Computed values

crystal; space group; case; method; remark; result
Sc4TiO4Se4; C2/m; (100) slab, film thickness 6.6 Å; GGA-PBEsol; -; density of electronic states g(E) within roughly 0.2 eV on either side of the Fermi level 0.378 states/eV per atom
Co5PdNi6; Cmmm; -; GGA-PBEsol; -; "density of electronic states g(E) within roughly 0.4 eV on either side of the Fermi level 1.152 states/eV per atom; spin polarisation near the Fermi level -68.59 %; max. atomic spin moment m_s 1.824 μ_B"
4H-silicon carbide; P63mc; Ni incorporated on the Si sublattice (Ni_Si) (site 2 of 2), 1 of 16 replaced; PBEsol+SOC; doubtful: the moment doesn't fit the electron count, so bands are partly filled on this k-mesh; "total spin magnetic moment of the cell 0.809 μ_B; max. atomic spin moment m_s 0.366 μ_B; maximum on-site orbital magnetic moment (absolute value) 0.008 μ_B"
CaLa2AgAu5; Amm2; -; GGA-PBEsol; -; "density of electronic states g(E) within roughly 0.4 eV on either side of the Fermi level 0.628 states/eV per atom; VRH shear modulus G 14.86 GPa; Hill-averaged Young's modulus 41.71 GPa; largest normal-mode wavenumber at the simulation cell's Brillouin-zone center 169.3 cm⁻¹; energy relative to the composition-weighted average of CaLa2Ag6 and CaLa2Au6 in their P6/mmm forms -12.26 meV atom⁻¹; Poisson's ratio (Voigt–Reuss–Hill average) 0.404"
Cr3Mn3O8; C2/m; vanadium incorporated on the Cr sublattice (site 1 of 2), 1 of 6 replaced; HSE; not the ground state; "calculated largest energy gap near the Fermi level 2.052 eV; calculated E_gap (HOMO-LUMO) 2.052 eV; total spin magnetic moment of the cell 45 μ_B; max. atomic spin moment m_s 4.244 μ_B"
Fe5Pt4Pd; P4/mmm; (110) slab, film thickness 7.6 Å; r²SCAN; -; work function 4.81 eV
RhIn2; I4/mcm; neutral interstitial B atom (B_i), 24-atom cell, Rh-rich growth conditions; r2SCAN+SOC; doubtful: it includes the strain energy of another functional's geometry; E_f 1.98 eV
BiSb3S2Te4; Pm; nanosheet, 2-layer stack; r2SCAN+D4; doubtful; conduction band minimum below the vacuum level 4.23 eV
Rb2WBr6; Fm-3m; (111) surface, 17.9 Å film; r2SCAN+SOC; -; work function 4.32 eV
UWN4; P4/mmm; -; r²SCAN; -; "density of electronic states g(E) within roughly 0.4 eV on either side of the Fermi level 0.322 states/eV per atom; energy relative to the composition-weighted average of UN2 and WN2 in their Fm-3m forms 82.06 meV atom⁻¹"
In2Ga2BAs5; I-4m2; (100) surface, 5.9 Å film; r²SCAN; -; surface energy per unit area 0.65 J/m²
Ca2AgZn4Ge3; P-4m2; neutral Zn-on-Ca antisite (Zn_Ca), calculated in a cell of 30 atoms; r²SCAN; -; "average outward movement of the atoms coordinating the defect site -0.007 Å; maximum displacement of a host atom from its unrelaxed position 0.151 Å"
KLaZrSnO6; I-4; -; GGA-PBEsol; -; enthalpy of formation -2.72 eV per atom
La3Pd4Ga4; Immm; -; HSE; -; calculated band gap 0.00 eV
La4CSe3; P2/c; neutral Se-on-C antisite, 32-atom cell, from the pure elements; r²SCAN; -; E_f -3.73 eV
InAl2As3; Pmn21; Sn substituting for In, 1 in 4; r²SCAN; doubtful; substitution energy E_sub 1.40 eV
MoCoGa; F-43m; Re substituting for Mo, 1 in 8; r2SCAN+rVV10; doubtful; substitution energy E_sub 0.85 eV
Ca2MgTe3; Immm; -; HSE06+BSE; -; median ħω of optical transitions 4.639 eV
SnCd3S4; I-42m; -; SCAN; doubtful: it includes the strain energy of another functional's geometry; enthalpy of formation -0.58 eV per atom
Ti4C3Ge MAX phase; -; Hf incorporated on the Ti sublattice (Hf_Ti) (6-fold site), 3.12% Hf substitution; r2SCAN+SOC; -; density of electronic states g(E) within roughly 0.4 eV on either side of the Fermi level 0.269 states/eV per atom
Pt2Ni; I41/amd; -; PBEsol+DMFT; -; "largest lasting magnetic moment of any d shell in the paramagnetic regime 0.404 μ_B; largest instantaneous d-shell magnetic moment 1.067 μ_B; QP mass enhancement 1.604"
NiCu15; P-6m2; neutral missing Cu atom (V_Cu) (site 2 of 5), 48-atom cell, Cu-rich growth conditions; HSE; doubtful: it includes the strain energy of another functional's geometry; E_f 0.99 eV
NbWMo4; Cmm2; -; r²SCAN; -; V/N 16.0 Å^3/atom
LaYP2; P4/mmm; Ba incorporated on the Y sublattice (Ba_Y), 1 of 8 replaced; GGA-PBEsol; -; density of electronic states g(E) within roughly 0.4 eV on either side of the Fermi level 0.360 states/eV per atom
Sc2RuPd; P4/mmm; -; OFR2; -; "density of electronic states g(E) within roughly 0.2 eV on either side of the Fermi level 0.296 states/eV per atom; mean magnitude of the group velocity on the Fermi surface 5.131 10⁵ m/s"
MgGa; P-6m2; (11-20) slab, film thickness 7.9 Å; GGA-PBEsol; -; density of electronic states g(E) within roughly 0.2 eV on either side of the Fermi level 0.424 states/eV per atom
BaAlGe; P63/mmc; neutral Ba interstitial (Ba_i), vs. pure elements, 48 atoms/cell; HSE; doubtful: it includes the strain energy of another functional's geometry; E_f 2.00 eV
Lu2Sc2InN5; C2; -; r²SCAN; -; V/N 12.5 Å^3/atom
Lu2S3O; Cm; -; r²SCAN; -; bulk elastic modulus 82 GPa
Mn2FeAl3; P4/mmm; -; SevenNet-0 (machine-learned potential); -; "VRH shear modulus G 63.72 GPa; Hill-averaged Young's modulus 167.4 GPa; second-order elastic constant C11 186.4 GPa; second-order elastic constant C12 125.3 GPa; second-order elastic constant C13 132.2 GPa; second-order elastic constant C33 199.5 GPa"
ordered GeSe0.5Te0.5; -; Br incorporated on the Se sublattice (Br_Se) in a sheet, 25% Br-doped, at an in-plane biaxial strain of +0.75%; GGA-PBEsol; doubtful; work function 3.48 eV
RhCoPt2; R-3m; -; GGA-PBEsol; -; lowest optical-branch frequency at the BZ center (negative for an imaginary mode) 66.68 cm⁻¹